Computed values

InGaZnO$_4$ in a low-density amorphous state at 5.24 g/cm³, Ga atom (bonded to 3 O and 1 H; to 4 O without the defect; 1.43 Å from the defect) at an O vacancy holding one H (charge -1; as H on metal; the missing O was bonded to 2 Ga and 1 Zn; nearest metals Ga at 1.4 Å, Ga at 1.4 Å, Zn at 1.9 Å, Ga at 3.8 Å and In at 3.8 Å)
functional: LAK on r2SCAN geometries
remark: such values missed their lab check; a learned potential made the glass; metals trap two of the electrons, and in HSE06 such forms are almost never as stable as charge +1
⁷¹Ga NMR quadrupolar coupling parameter C_Q: -12.3 MHz